{"compound": "a-SiO2 with 1.4 free OH/nm²", "system": "ligand transfer O* + TaF5 → O-TaF4* + F*, which hands F to a top Si atom (originally bonded to 4 O), 1.45 nm² surface cell", "method": "RPBE//r2SCAN+rVV10", "remark": "not checked against measurements; a higher saddle may lie on the way; a lower path may exist; one patch of a glass that a learned potential made; other bonds change too; the barrier may be largely the molecule's release from another site; the site is in a strained three-membered ring; the surface is metastable, as it has a lower form", "activation energy of the reverse reaction [eV]": 2.17}
{"compound": "amorphous Si3N4 functionalized with NH2 (4.3/nm²) and NH (4.3/nm²)", "system": "etch step (*N)3Si(NH2) + HCl(g) → (*N)3SiCl + NH3(g) (HCl replacing NH2), scission of the 1.72 Å bond at the Si with starting Si-N bonds of 1.72, 1.75, 1.77 and 1.77 Å, in-plane cell area 1.16 nm²", "method": "r2SCAN+rVV10", "remark": "this method missed its lab check on barriers; a higher saddle may lie on the way; its edge-sharing tetrahedra may be unusually reactive; one patch of a glass that a learned potential made; one site of one small amorphous model; the saddle covers only a later part of the step; the saddle covers only part of the step; the surface is metastable, as it has a lower form", "reverse barrier from the adsorbed products [eV]": 1.46}